Relaxed structures from a DFT study of Al on Ge's site next to interstitial F in Ge (Fd-3m); at the measured lattice

They can include metastable forms, forms that only their symmetry keeps from distorting, and reference structures, such as a clean host or a free molecule. Many lattices were held, and may come from another functional. Learned potentials proposed many of the starting structures, and made any amorphous part.

A supercell with the defect (1 Al, 1 F and 63 Ge atoms, charge -2), relaxed in r2SCAN:
65
Lattice="-11.3141 0.0001 0 -0.0001 11.3155 0 0 0 -11.3156" pbc="T T T"
Ge -10.594 0.707 -10.576
Ge -4.972 0.702 -10.604
Ge -7.777 3.541 -10.61
Ge -2.122 3.549 -10.576
Ge -10.602 6.367 -10.61
Ge -4.928 6.401 -10.644
Ge -7.743 9.216 -10.644
Ge -2.126 9.172 -10.604
Ge -6.375 2.127 -9.188
Ge -0.731 2.098 -9.167
Ge -9.201 4.942 -9.185
Ge -3.546 4.975 -9.218
Ge -6.356 7.787 -9.206
Ge -0.702 7.769 -9.188
Ge -9.168 10.598 -9.218
Ge -3.537 10.607 -9.197
Ge -7.81 0.707 -7.792
Ge -10.623 3.52 -7.763
Ge -4.949 3.558 -7.802
Ge -2.122 6.333 -7.792
Ge -7.777 6.367 -7.785
Ge -10.585 9.195 -7.802
Ge -4.95 9.193 -7.764
Ge -2.145 0.684 -7.743
Ge -3.618 2.116 -6.359
Ge -6.375 4.943 -6.37
Ge -3.529 7.724 -6.385
Ge -9.2 7.769 -6.37
Ge -0.713 10.525 -6.359
Ge -6.419 10.615 -6.385
Ge -9.219 2.098 -6.341
Ge -0.731 4.924 -6.341
Ge -10.644 0.684 -4.928
Ge -5.085 0.703 -4.946
Ge -7.811 3.549 -4.95
Ge -2.145 3.499 -4.928
Ge -10.594 6.332 -4.95
Ge -4.972 6.359 -4.947
Ge -2.126 9.058 -4.946
Ge -7.784 9.171 -4.947
F -2.276 0.553 -4.797
Al -3.307 10.836 -3.763
Ge -6.419 2.143 -3.543
Ge -0.712 2.116 -3.454
Ge -9.168 4.975 -3.525
Ge -3.537 4.954 -3.535
Ge -0.686 7.724 -3.543
Ge -6.305 7.839 -3.51
Ge -9.19 10.607 -3.535
Ge -4.787 9.356 -2.285
Ge -7.784 0.703 -2.099
Ge -4.95 3.521 -2.121
Ge -10.584 3.559 -2.123
Ge -7.743 6.401 -2.143
Ge -2.126 6.359 -2.099
Ge -10.622 9.193 -2.121
Ge -2.125 0.703 -1.986
Ge -3.562 7.839 -0.767
Ge -6.305 10.581 -0.767
Ge -9.199 2.127 -0.696
Ge -3.528 2.143 -0.652
Ge -0.702 4.943 -0.696
Ge -6.356 4.963 -0.715
Ge -9.18 7.787 -0.715
Ge -0.686 10.616 -0.652

A supercell with the defect (1 Al, 1 F and 63 Ge atoms, charge -2), relaxed in HSE06:
65
Lattice="-11.3141 0.0001 0 -0.0001 11.3155 0 0 0 -11.3156" pbc="T T T"
Ge -10.595 0.706 -10.577
Ge -4.973 0.701 -10.603
Ge -7.778 3.54 -10.609
Ge -2.123 3.548 -10.577
Ge -10.603 6.366 -10.609
Ge -4.93 6.399 -10.642
Ge -7.745 9.214 -10.642
Ge -2.128 9.171 -10.603
Ge -6.374 2.127 -9.187
Ge -0.729 2.1 -9.17
Ge -9.201 4.942 -9.185
Ge -3.546 4.975 -9.217
Ge -6.357 7.787 -9.205
Ge -0.702 7.77 -9.188
Ge -9.168 10.598 -9.217
Ge -3.537 10.607 -9.196
Ge -7.809 0.706 -7.792
Ge -10.623 3.52 -7.763
Ge -4.949 3.557 -7.801
Ge -2.122 6.334 -7.792
Ge -7.777 6.366 -7.783
Ge -10.586 9.194 -7.801
Ge -4.951 9.193 -7.763
Ge -2.143 0.685 -7.746
Ge -3.614 2.116 -6.36
Ge -6.374 4.944 -6.37
Ge -3.53 7.724 -6.384
Ge -9.199 7.769 -6.37
Ge -0.713 10.53 -6.36
Ge -6.419 10.614 -6.384
Ge -9.216 2.1 -6.343
Ge -0.729 4.927 -6.343
Ge -10.641 0.685 -4.93
Ge -5.084 0.705 -4.948
Ge -7.81 3.548 -4.949
Ge -2.143 3.501 -4.93
Ge -10.595 6.333 -4.949
Ge -4.973 6.358 -4.944
Ge -2.123 9.06 -4.948
Ge -7.785 9.17 -4.944
F -2.269 0.558 -4.807
Al -3.305 10.839 -3.767
Ge -6.419 2.142 -3.541
Ge -0.712 2.117 -3.459
Ge -9.169 4.975 -3.525
Ge -3.536 4.953 -3.535
Ge -0.687 7.724 -3.541
Ge -6.305 7.838 -3.508
Ge -9.19 10.607 -3.535
Ge -4.788 9.355 -2.284
Ge -7.785 0.701 -2.098
Ge -4.951 3.519 -2.12
Ge -10.586 3.557 -2.123
Ge -7.745 6.399 -2.141
Ge -2.128 6.359 -2.098
Ge -10.624 9.193 -2.12
Ge -2.123 0.705 -1.99
Ge -3.564 7.838 -0.766
Ge -6.305 10.58 -0.766
Ge -9.199 2.127 -0.697
Ge -3.529 2.142 -0.653
Ge -0.702 4.944 -0.697
Ge -6.356 4.962 -0.714
Ge -9.181 7.787 -0.714
Ge -0.687 10.615 -0.653

A supercell with the defect (1 Al, 1 F and 63 Ge atoms, charge -2), relaxed in PBEsol:
65
Lattice="-11.3141 0.0001 0 -0.0001 11.3155 0 0 0 -11.3156" pbc="T T T"
Ge -10.594 0.706 -10.574
Ge -4.976 0.7 -10.603
Ge -7.777 3.54 -10.61
Ge -2.123 3.549 -10.574
Ge -10.603 6.366 -10.61
Ge -4.928 6.403 -10.646
Ge -7.741 9.216 -10.646
Ge -2.129 9.168 -10.603
Ge -6.375 2.126 -9.186
Ge -0.73 2.098 -9.167
Ge -9.201 4.942 -9.185
Ge -3.548 4.977 -9.219
Ge -6.356 7.787 -9.206
Ge -0.702 7.768 -9.186
Ge -9.166 10.596 -9.219
Ge -3.536 10.608 -9.198
Ge -7.811 0.706 -7.792
Ge -10.623 3.52 -7.763
Ge -4.949 3.556 -7.801
Ge -2.122 6.332 -7.792
Ge -7.777 6.366 -7.784
Ge -10.587 9.195 -7.801
Ge -4.95 9.193 -7.764
Ge -2.145 0.684 -7.743
Ge -3.618 2.113 -6.357
Ge -6.375 4.942 -6.37
Ge -3.531 7.722 -6.386
Ge -9.201 7.768 -6.37
Ge -0.716 10.526 -6.357
Ge -6.421 10.612 -6.386
Ge -9.218 2.098 -6.341
Ge -0.731 4.924 -6.341
Ge -10.644 0.684 -4.928
Ge -5.089 0.7 -4.943
Ge -7.813 3.549 -4.949
Ge -2.145 3.498 -4.928
Ge -10.594 6.331 -4.949
Ge -4.976 6.358 -4.944
Ge -2.128 9.054 -4.943
Ge -7.786 9.167 -4.944
F -2.259 0.569 -4.812
Al -3.302 10.842 -3.768
Ge -6.421 2.143 -3.54
Ge -0.714 2.114 -3.455
Ge -9.166 4.977 -3.523
Ge -3.535 4.955 -3.536
Ge -0.685 7.722 -3.54
Ge -6.3 7.844 -3.507
Ge -9.188 10.609 -3.536
Ge -4.776 9.368 -2.298
Ge -7.785 0.7 -2.096
Ge -4.95 3.52 -2.122
Ge -10.586 3.557 -2.123
Ge -7.741 6.403 -2.143
Ge -2.128 6.358 -2.096
Ge -10.623 9.194 -2.122
Ge -2.127 0.702 -1.982
Ge -3.566 7.844 -0.772
Ge -6.299 10.578 -0.772
Ge -9.201 2.127 -0.696
Ge -0.702 4.942 -0.696
Ge -6.356 4.963 -0.715
Ge -9.18 7.788 -0.715
Ge -3.531 2.144 -0.65
Ge -0.685 10.613 -0.649

A supercell with the defect (1 Al, 1 F and 63 Ge atoms, charge -2), relaxed in RPBE:
65
Lattice="-11.3141 0.0001 0 -0.0001 11.3155 0 0 0 -11.3156" pbc="T T T"
Ge -10.595 0.708 -10.575
Ge -4.979 0.698 -10.602
Ge -7.777 3.541 -10.61
Ge -2.12 3.547 -10.575
Ge -10.602 6.366 -10.61
Ge -4.93 6.406 -10.649
Ge -7.737 9.214 -10.649
Ge -2.13 9.165 -10.602
Ge -6.376 2.127 -9.186
Ge -0.732 2.097 -9.165
Ge -9.202 4.941 -9.184
Ge -3.545 4.982 -9.224
Ge -6.356 7.787 -9.204
Ge -0.702 7.767 -9.186
Ge -9.161 10.599 -9.224
Ge -3.536 10.608 -9.198
Ge -7.81 0.708 -7.79
Ge -10.623 3.52 -7.763
Ge -4.949 3.564 -7.808
Ge -2.12 6.333 -7.79
Ge -7.778 6.366 -7.785
Ge -10.579 9.194 -7.808
Ge -4.95 9.194 -7.763
Ge -2.145 0.683 -7.742
Ge -3.626 2.118 -6.361
Ge -6.376 4.941 -6.371
Ge -3.535 7.72 -6.384
Ge -9.202 7.767 -6.371
Ge -0.711 10.517 -6.361
Ge -6.423 10.609 -6.384
Ge -9.22 2.097 -6.34
Ge -0.732 4.923 -6.34
Ge -7.812 3.547 -4.952
Ge -10.596 6.332 -4.951
Ge -10.645 0.683 -4.928
Ge -5.09 0.696 -4.939
Ge -2.145 3.497 -4.928
Ge -4.979 6.357 -4.943
Ge -2.133 9.054 -4.939
Ge -7.787 9.164 -4.943
F -2.256 0.572 -4.816
Al -3.305 10.839 -3.766
Ge -6.424 2.142 -3.537
Ge -9.161 4.982 -3.526
Ge -3.536 4.955 -3.536
Ge -0.687 7.72 -3.537
Ge -6.296 7.847 -3.504
Ge -9.189 10.608 -3.536
Ge -0.71 2.119 -3.446
Ge -4.768 9.376 -2.305
Ge -7.786 0.699 -2.093
Ge -4.95 3.519 -2.122
Ge -10.578 3.564 -2.123
Ge -7.737 6.406 -2.141
Ge -2.13 6.357 -2.093
Ge -10.624 9.194 -2.122
Ge -2.131 0.697 -1.982
Ge -3.569 7.848 -0.776
Ge -6.296 10.575 -0.776
Ge -9.201 2.127 -0.695
Ge -0.701 4.942 -0.695
Ge -6.356 4.961 -0.714
Ge -9.182 7.787 -0.714
Ge -3.534 2.142 -0.647
Ge -0.687 10.61 -0.647
